DFT results

According to rVV10, C4H6Cl10Si4 in P-1 has a CBM effective mass of 0.82 m_e.
At the r²SCAN level, AgCu4NiSn2 in Pm (+2% biaxial strain in the (010) plane) shows a maximum first-shell bond length around silver of 2.981 Å and a strain component in the direction normal to (010) of -1.842 %.
At the TM level, LaOSc in P4/nmm shows an average volume per atom of 25.0 Å³/atom.
At the optB86b-vdW+U level, AmBrO in P4/nmm shows a largest atomic spin magnetic moment of 6.106 μ_B.
At the HISS level, AlGaP2 in P3m1 shows a CBM effective mass of 0.34 m_e.
At the G0W0+BSE level, AsCs2F6Rb in Fm-3m shows a lowest direct exciton binding energy of 1.711 eV, an energy of the lowest optically active exciton of 4.778 eV, a strong-absorption onset (α = 10 μm⁻¹) of 4.584 eV, a 589 nm reflectivity of 5.592 % and a n(589 nm) of 1.619.
At the MACE-MPA-0 (machine-learned potential) level, AsSe4Y5 in Immm shows a Hill shear modulus of 39.88 GPa, an E_Hill of 101.8 GPa, an isotropic Poisson ratio (VRH) of 0.277, a longitudinal sound velocity v_l (polycrystalline) of 4.753 km/s, an isotropic aggregate V_S of 2.639 km/s and a θ_D from elastic constants of 302.4 K.
At the PBEsol level, BiOPSr4 in I4mm shows a lowest zone-centre optic mode frequency (negative when imaginary) of 54.23 1/cm.